Computed values

r2SCAN shifted to the HSE06 gap run on VNpPaO₆ (space group P-31c) finished: calculated onset energy in excess of the band gap Eg = 0.28 eV, photon energy hν at the 10 per micron onset of direct absorption = 3.16 eV, linear absorption coefficient (direct transitions, 589 nm) = 0.00 per μm, photovoltaic efficiency limit of a 0.5 μm film from direct optical transitions = 11.1 %
r2SCAN shifted to the HSE06 gap run on Sr₂GeAsN (space group P2₁/m) finished: calculated onset energy in excess of the band gap Eg = 0.64 eV, photon energy hν at the 10 per micron onset of direct absorption = 1.73 eV, linear absorption coefficient (direct transitions, 589 nm) = 20 per μm, photovoltaic efficiency limit of a 0.5 μm film from direct optical transitions = 10.8 %